{"formula": "the aqueous oxidation of the Si-C bond of Si(OH)2F-CH3 (a cluster model of a low-k organosilicate) by H2SO5", "case": "3 further explicit waters, etchant at 1 mol/L, its parts already together, an alternative to the lowest path found, multistep oxidation", "xc": "r²SCAN-D4/SMD//B3LYP-D4", "remark": "this method missed its lab check", "Gibbs free energy barrier at 25 °C (largest rise from the reactants or any preceding minimum) [kJ mol⁻¹]": 85.8}
{"formula": "H₃PO₄-mediated splitting of the Zr–O bond in the Zr(OSiH₃)₂(OH)-OSiH₃ cluster model of zirconium silicate in aqueous media", "case": "3 further explicit waters, etchant at 1 mol/L, a path on which the metal first binds the new group", "xc": "r²SCAN-D4/SMD//B3LYP-D4", "remark": "this method missed its lab check; the metal has fewer neighbors than in many solids, so may react far more easily than its film; the metal may hold too few waters; ωB97M-V's barriers on metals are below measured ones; forms with a further bridge, which can be much lower, were left out", "Gibbs free energy barrier at 25 °C (largest rise from the reactants or any preceding minimum) [kJ mol⁻¹]": 55.0, "log10(k_Eyring/s⁻¹) per bond at 25 °C with 1 mol/L etchant": 3.2}
{"formula": "Si-H scission by F⁻ (aq., SiH(SiH₃)₂-H cluster for Si)", "case": "no further explicit waters, etchant at 1 mol/L, associative path", "xc": "r²SCAN-D4/SMD//B3LYP-D4", "remark": "this method missed its lab check; rough, as its top isn't a saddle; with so few waters the barrier may be far off", "Gibbs free energy barrier at 25 °C (largest rise from the reactants or any preceding minimum) [kJ mol⁻¹]": 91.7, "log10(k_Eyring/s⁻¹) per bond at 25 °C with 1 mol/L etchant": -3.3}
{"formula": "silicon nitride Si-N scission by HF₂⁻ with NH₄⁺ (aqueous, cluster model SiH(OH)₂-NHSiH₃)", "case": "3 further explicit waters, etchant at 1 mol/L, its parts already together, associative path", "xc": "ωB97M-V/SMD//B3LYP-D4", "remark": "this method missed its lab check; ωB97M-V's Si-N barriers are far below those from measured etch rates", "Gibbs free energy barrier at 25 °C (largest rise from the reactants or any preceding minimum) [kJ mol⁻¹]": 48.5, "lg(k/s⁻¹) per bond from Eyring theory at 25 °C and c(preassociated etchant) = 1 mol/L": 4.3}
{"formula": "cleavage of the Si–N bond by H₃PO₄ in water for the SiF₃-N(CH₃)₂ cluster model of SiCN", "case": "3 further explicit waters, etchant at 1 mol/L, associative path", "xc": "ωB97M-V/SMD//B3LYP-D4", "remark": "this method missed its lab check; another path, with a much lower barrier, may be taken instead; rough, as its top isn't a saddle; ωB97M-V's Si-N barriers are far below those from measured etch rates", "Gibbs free energy barrier at 25 °C (largest rise from the reactants or any preceding minimum) [kJ mol⁻¹]": 67.3, "log10(k_Eyring/s⁻¹) per bond at 25 °C with 1 mol/L etchant": 1.0}
{"formula": "aqueous PAA + HF oxidation of the Si–Ge bond of SiH₂(GeH₃)–GeH₃, a SiGe cluster model", "case": "3 further explicit waters, etchant at 1 mol/L, its parts already together, an alternative to the lowest path found, multistep oxidation", "xc": "r²SCAN-D4/SMD//B3LYP-D4", "remark": "this method missed its lab check; rough, as a constrained structure stands in for a saddle; ωB97M-V's barriers for Ge and SiGe are far above those from measured etch rates", "Gibbs free energy barrier at 25 °C (largest rise from the reactants or any preceding minimum) [kJ mol⁻¹]": 86.4}
{"formula": "breaking of the silicon-silicon bond in SiH₂(SiH₃)-SiH₃ (a molecular model of silicon) by the OH⁻ ion in water", "case": "no further explicit waters, etchant at 1 mol/L, associative path", "xc": "DLPNO-CCSD(T)/CBS//B3LYP-D4 plus ωB97M-V/SMD solvation", "remark": "this method missed its lab check; with so few waters the barrier may be far off", "Gibbs free energy barrier at 25 °C (largest rise from the reactants or any preceding minimum) [kJ mol⁻¹]": 31.6, "log10(k_Eyring/s⁻¹) per bond at 25 °C with 1 mol/L etchant": 7.3}
{"formula": "cleavage of the V–O bond by HF in water for the VO(OH)₂-OVO(OH)₂ cluster model of V₂O₅", "case": "3 further explicit waters, etchant at 1 mol/L, an alternative to the lowest path found, a path on which the metal first binds the new group", "xc": "ωB97M-V/C-PCM//B3LYP-D4", "remark": "this method missed its lab check; the metal has fewer neighbors than in many solids, so may react far more easily than its film; the metal may hold too few waters; ωB97M-V's barriers on metals are below measured ones; forms with a further bridge, which can be much lower, were left out", "Gibbs free energy barrier at 25 °C (largest rise from the reactants or any preceding minimum) [kJ mol⁻¹]": 73.7}